an O vacancy near the interface of orthorhombic Hf0.5Zr0.5O2(100) on amorphous SiO2, 1.9 Å into the amorphous SiO2 from interface 1, at a site bonded to 2 Si | TASK (remark: one site in one model; shallow levels aren't counted; the defect moves or rebonds away from this site; a nearby site is lower; a lower state of another sort isn't counted) | equilibrium defect charge state for EF at the orthorhombic Hf0.5Zr0.5O2 VBM: 2 e | favoured charge state with the Fermi level at the conduction band edge of orthorhombic Hf0.5Zr0.5O2: 0.00 e